First-principles data

[r2SCAN meta-GGA] P in place of Sc at the Σ11 (113)[1-10] symmetric tilt boundary of an L1_2 Al3Sc bicrystal, A = 1.11 nm² per solute (remark: not checked against measurements; the solute relaxes over 1 Å off that site): lowest segregation energy, referenced to a substitutional site in bulk Al3Sc (negative values favour segregation) = -1.54 eV